| compound | system | method | remark | result |
|---|---|---|---|---|
| decomposition of surface-bound RuCl₄ to surface-bound RuCl₃ and Cl on Ru(0001) with 23.6 coadsorbed B atoms per nm² | 1.02 nm² surface supercell | optB88-vdW//rev-vdW-DF2 | the same calculation in rev-vdW-DF2 missed its lab check on clean surfaces' barriers; the layer has a lower arrangement that the search missed; the barrier may be far too high, as the path may not begin at the reactant's lowest pose; the layer rearranges into a higher form than its reference, and a lower one may exist; the search may have missed a lower arrangement of the layer | E_TS − E(gas-phase reactant) -3.99 eV; transition-state energy relative to that on the clean surface, both referenced to the gas phase 1.78 eV |
| dissociation of adsorbed SiHCl₃ into adsorbed SiCl₃ and H on Cl-covered, Si-terminated tetragonal MoSi₂(112) (8.1 Cl nm⁻²) | 1.24 nm² surface supercell | optB88-vdW//rev-vdW-DF2 | the same calculation in rev-vdW-DF2 missed its lab check on clean surfaces' barriers; the layer has a lower arrangement that the search missed; the surface itself rearranges; the layer rearranges into a higher form than its reference, and a lower one may exist; may include a further rebuilding of the surface | E_TS − E(gas-phase reactant) 1.95 eV |
| dissociation of adsorbed O₂ into 2 O adatoms on Ir(111) at a Cp coverage of 1.9 nm⁻² | 1.61 nm² surface supercell | rev-vdW-DF2 | this method missed its lab check on clean surfaces' barriers; the layer has a lower arrangement that the search missed; any barrier to entering the layer is left out | E_TS − E(gas-phase reactant) -1.63 eV |
| breakup of surface-bound HCOOH into adsorbed HCO and OH fragments on the (110) face of molybdenum already carrying 2.7 CH₂CHCH₂ per square nanometer | 1.12 nm² surface supercell | r2SCAN+rVV10//rev-vdW-DF2 | the same calculation in rev-vdW-DF2 missed its lab check on clean surfaces' barriers; any barrier to entering the layer is left out | E_TS − E(gas-phase reactant) -1.43 eV |